Calculated properties

crystal; space group; system; theory; result
YSi3; I4/mmm; -; r2SCAN; "rms displacement of Y along c at 298 K 0.074 Å; 298 K rms displacement ⟨u_⊥c²⟩^(1/2) of yttrium atoms 0.086 Å; rms displacement of Si along c at 298 K 0.084 Å; 298 K rms displacement ⟨u_⊥c²⟩^(1/2) of silicon atoms 0.088 Å"
CuC3NH4I; P-1; -; r2SCAN and r2SCAN+rVV10; static εr 5.0
Ba2SnS3F2; Pnma; -; r2SCAN; "band center of the strongest IR absorption 255 1/cm; band strength A of the most intense IR absorption 506 km/mol; total infrared intensity 2284 km/mol; highest longitudinal-optic (LO) polar mode frequency 420 1/cm"
BiAlCo2Nb2; I-42d; T/K = 300; r2SCAN; "median MFP of heat-carrying phonons 86 nm; median group velocity vg of the heat carriers 2.8 km s⁻¹; thermal-conductivity-weighted median phonon lifetime 25 ps"